DFT results

compound	system	method	remark	result
rock-salt TiN(001) / hcp Ru(0001) junction	listed from the bottom up, matched at 11:16 surface cells, strained by up to 1.5%, each crystal's close-packed rows turned from the last one's by 4°	r2SCAN	an idealized interface; a lower structure may exist	net Bader charge per unit area of the lower TiN 1.2 e/nm²; σ_Bader(Ru, top) -1.2 e/nm²
junction between the nitrogen-terminated (111) face of rock-salt TiN and the (111) face of face-centered cubic copper	listed from the bottom up, matched at 9:13 surface cells, strained by up to 0.8%, each crystal's close-packed rows turned from the last one's by 14°	r2SCAN	an idealized interface	net Bader charge per unit area of the lower TiN -4.5 e/nm²; σ_Bader(Cu, top) 4.5 e/nm²
junction between the nitrogen-terminated (111) face of rock-salt TiN and the (111) face of face-centered cubic rhodium	listed from the bottom up, matched at 7:9 surface cells, strained by up to 0.9%, each crystal's close-packed rows turned from the last one's by 19°	r2SCAN	an idealized interface	net Bader charge per unit area of the lower TiN -3.1 e/nm²; σ_Bader(Rh, top) 3.1 e/nm²
the N-terminated rock-salt TiN(111) / MnP-type NiSi(010) junction	listed from the bottom up, matched at 15:4 surface cells, strained by up to 3%, each crystal's close-packed rows turned from the last one's by 6°	r2SCAN	an idealized interface	net Bader charge per unit area of the lower TiN -8.3 e/nm²; net Bader charge per unit area of the upper NiSi 8.3 e/nm²